| Compound | Space group | Method | Computed band gap [eV] |
|---|---|---|---|
| SrCa3Pt6Zn2 | #160 | r²SCAN | 0.0 |